r2SCAN+rVV10 predicts that a C atom (in C4H12N2Si; bonded to 3 H and N; one of 4 alike) of reacted SiH2(NMe2)2 (split into C4H12N2Si (on Ir and O), H (on O) and H (on Ir)) on (2×2) phase of fcc-site O on Ir(111) at 1/4 ML coverage (coverage 0.98 per nm²) (remark: other products may be lower) has a d_min(C–H) of 1.09 Å, a C-H bond length (max) of 1.10 Å, a r(C-N) of 1.45 Å and a height h above the top non-H atom of the adsorbate-free slab of 3.4 Å. r2SCAN+rVV10 predicts that a C atom (bonded to 2 H, N and C; one of 4 alike) of intact adsorbed Hf(NEtMe)4 on pristine Cu(111) (coverage 0.67 per nm²) has a d_min(C–H) of 1.10 Å, a C-H bond length (max) of 1.11 Å, a r(C-N) of 1.45 Å, a bonded C–C distance of 1.51 Å and a height h above the top non-H atom of the adsorbate-free slab of 3.3 Å. r2SCAN+rVV10 predicts that a C atom (bonded to 2 H and 2 C; one of 3 alike) of intact adsorbed Y(EtCp)3 on silanol-terminated SiO2 (α-cristobalite, (101) face) with 4.9 single ≡Si–OH sites per nm² (coverage 0.61 per nm²) has a d_min(C–H) of 1.09 Å, a C-H bond length (max) of 1.10 Å, a lower end of the C–C bond-length range of 1.50 Å, a largest bond length d(C–C) of 1.53 Å and a height h above the top non-H atom of the adsorbate-free slab of 5.9 Å. r2SCAN+rVV10 predicts that a C atom (in C8H25N4Zr; bonded to 3 H and N; one of 8 alike) of reacted Zr(NMe2)4 (turned into C8H25N4Zr (with H from the slab, on O)) on OH/NH-terminated β-Si3N4(0001) with 6.0 OH nm⁻² and 6.0 NH nm⁻² (coverage 0.67 per nm²) (remark: the surface is metastable, as it has a lower form; other products may be lower) has a d_min(C–H) of 1.09 Å, a C-H bond length (max) of 1.10 Å, a r(C-N) of 1.46 Å and a height h above the top non-H atom of the adsorbate-free slab of 2.8 Å. r2SCAN+rVV10 gives a C atom (in C2H6Al; bonded to 3 H and Al; one of 2 alike) of the adsorbed product of the step AlMe3 → AlMe2* + Me* on bare Ag(111) (coverage 0.87 per nm²) (remark: the product may have lower forms) a d_min(C–H) of 1.09 Å, a C-H bond length (max) of 1.10 Å, a r(C-Al) of 1.97 Å and a height h above the top non-H atom of the adsorbate-free slab of 3.2 Å. r2SCAN+rVV10 gives a C atom (in C6H18N3Ti; bonded to 3 H and N; C-N 1.47 Å; one of 5 alike) of the adsorbed product of the step Ti(NMe2)4 → Ti(NMe2)3* + NMe2* on bare Ta(110) (coverage 0.81 per nm²) (remark: the product may have lower forms) a d_min(C–H) of 1.09 Å, a C-H bond length (max) of 1.10 Å and a height h above the top non-H atom of the adsorbate-free slab of 3.2 Å. r2SCAN+rVV10 gives a C atom (bonded to 3 H and C; one of 4 alike) of intact adsorbed SiH3(NiPr2) on fluorinated m-HfO2(-111) slab with 18.3 F atoms per nm² of surface (coverage 0.76 per nm²) (remark: the surface is metastable, as it has a lower form; a bond of the surface opens) a d_min(C–H) of 1.09 Å, a C-H bond length (max) of 1.10 Å, a bonded C–C distance of 1.53 Å and a height h above the top non-H atom of the adsorbate-free slab of 2.1 Å. r2SCAN+rVV10 predicts that a C atom (bonded to 3 H and N; one of 6 alike) of adsorbed HfCp(NMe2)3 (with a ligand detached from its metal) on bare AlN (10-10) substrate (coverage 0.59 per nm²) (remark: partly dissociated, with a bond stretched by over 18%; at best metastable, as a reacted form is lower) has a d_min(C–H) of 1.09 Å, a C-H bond length (max) of 1.10 Å, a r(C-N) of 1.45 Å and a height h above the top non-H atom of the adsorbate-free slab of 4.3 Å. r2SCAN+rVV10 gives a C atom (bonded to 2 H, C and Zn) of intact adsorbed ZnEt2 on bare (010) surface of NiSi (space group Pnma, b < a and b < c) (coverage 0.44 per nm²) (remark: the thin slab distorts; the surface is metastable, as it has a lower form; at best metastable, as a reacted form is lower) a d_min(C–H) of 1.09 Å, a C-H bond length (max) of 1.10 Å, a bonded C–C distance of 1.52 Å, a r(C-Zn) of 2.00 Å and a height h above the top non-H atom of the adsorbate-free slab of 2.9 Å. r2SCAN+rVV10 gives a C atom (in C2H6N; bonded to 3 H and N; one of 2 alike) of the adsorbed product of the step SiMe3* → SiMe2* + Me* (earlier: SiMe3(NMe2) dissociates at its bond to NMe2) on pristine Rh(111) (coverage 1.01 per nm²) (remark: the product may have lower forms) a d_min(C–H) of 1.10 Å, a C-H bond length (max) of 1.11 Å, a r(C-N) of 1.46 Å and a height h above the top non-H atom of the adsorbate-free slab of 2.6 Å. r2SCAN+rVV10 predicts that a C atom (in a molecule with no bond to the surface; bonded to 2 H and 2 C; one of 2 alike) of intact adsorbed 3-hexyne on hydroxylated alpha-phase Al2O3 (0001) with 15.3 × 10¹⁴ bridging OH groups per cm² (coverage 0.73 per nm²) has a d_min(C–H) of 1.09 Å, a C-H bond length (max) of 1.10 Å, a lower end of the C–C bond-length range of 1.45 Å, a largest bond length d(C–C) of 1.53 Å and a height h above the top non-H atom of the adsorbate-free slab of 3.0 Å. r2SCAN+rVV10 gives a C atom (bonded to 3 H and N; one of 6 alike) of intact adsorbed ZrCp(NMe2)3 on clean (-111) face of ZrO2 in the monoclinic phase (coverage 0.75 per nm²) a d_min(C–H) of 1.09 Å, a C-H bond length (max) of 1.10 Å, a r(C-N) of 1.47 Å and a height h above the top non-H atom of the adsorbate-free slab of 2.0 Å. r2SCAN+rVV10 gives a C atom (in C2H5; bonded to 2 H and C, and to Pd of the surface; one of 2 alike) of reacted GaEt3 (split into C2H5Ga (on Pd) and 2 × C2H5 (on Pd)) on pristine Pd(111) (coverage 0.95 per nm²) (remark: other products may be lower) a d_min(C–H) of 1.09 Å, a C-H bond length (max) of 1.10 Å, a bonded C–C distance of 1.51 Å, a length of the C-Pd bond to the substrate of 2.05 Å and a height h above the top non-H atom of the adsorbate-free slab of 2.2 Å. r2SCAN+rVV10 gives a C atom (bonded to 3 H and Ga; one of 2 alike) of intact adsorbed GaMe3 on pristine Co(0001) (coverage 1.19 per nm²) (remark: at best metastable, as a reacted form is lower) a d_min(C–H) of 1.09 Å, a C-H bond length (max) of 1.10 Å, a r(C-Ga) of 2.00 Å and a height h above the top non-H atom of the adsorbate-free slab of 3.0 Å. r2SCAN+rVV10 predicts that a C atom (in C3H9Si; bonded to 3 H and Si, and to Re of the surface) of the adsorbed product of the step SiMe3(NMe2) → SiMe3* + NMe2* on pristine Re(0001) (coverage 0.95 per nm²) (remark: the product may have lower forms) has a d_min(C–H) of 1.09 Å, a C-H bond length (max) of 1.12 Å, a r(C-Si) of 1.92 Å, a length of the C-Re bond to the substrate of 2.63 Å and a height h above the top non-H atom of the adsorbate-free slab of 2.7 Å. r2SCAN+rVV10 gives a C atom (bonded to 3 H and In; one of 3 alike) of intact adsorbed InMe3 on (001)-oriented anatase TiO2 after surface hydroxylation (4.7 × 10¹⁴ terminal OH groups/cm²) (coverage 0.78 per nm²) (remark: the real surface's full reconstruction is left out) a d_min(C–H) of 1.09 Å, a C-H bond length (max) of 1.10 Å, a r(C-In) of 2.19 Å and a height h above the top non-H atom of the adsorbate-free slab of 2.7 Å.